First-principles data

Sn on Ga's site with added H near the interface of amorphous Al2O3 on β-Ga2O3(-201), 2.3 Å into the β-Ga2O3 from interface 1; r²SCAN (remark: one site in one model; its depth differs with its charge; this method missed its lab check); O–H interatomic distance, q = +2 1.031 Å; ωe of the O-H stretch, charge state +2 2484 cm⁻¹; fundamental O-H stretch frequency (anharmonic), charge state +2 1849 cm⁻¹; harmonic O-D bond-stretching wavenumber, charge state q = +2 1809 cm⁻¹; anharmonic O-D stretching frequency, charge state +2 1473 cm⁻¹